Computed values

clean W(110), surface W atom (bonded to 10 W, and to C and W of the adsorbate; level with the adsorbate-free surface's top heavy atom; one of 2 alike) beside the adsorbed product of the step W(CO)6 → W(CO)5* + CO*, areal coverage of 0.88 per square nanometer | r²SCAN on r²SCAN+rVV10 geometries (remark: the product may have lower forms) | ground-state q<sub>Bader</sub>(W): 0.20 e | W Bader charge (core-hole state, incl. hole charge): -0.41 e | peak-to-peak variation of the initial-state tungsten 4f7/2 shift among like atoms: 0.33 eV